First-principles data

With r²SCAN, we obtain for a Ga atom (bonded to 4 O; 2.91 Å from the defect) at an O vacancy holding one H (charge -1; as H on metal; the missing O was bonded to 1 In, 2 Ga and 1 Zn; nearest metals Ga at 1.9 Å, Ga at 2.2 Å, In at 2.3 Å, Ga at 2.9 Å and Zn at 3.0 Å) in amorphous InGaZnO4 of low density (4.75 g/cm³) (remark: not checked against measurements; a learned potential made the glass; metals trap two of the electrons, and in HSE06 such forms are almost never as stable as charge +1; without the cell's charged background, about 0.2 eV higher per unit of positive charge; with the core hole its sign may differ) an initial-state Ga 1s core-level shift (CLS) from the mean Ga binding energy in the defect-free film of -0.44 eV and an initial-state Ga 1s core-level binding energy shift relative to the same atom in the defect-free structure of -0.10 eV.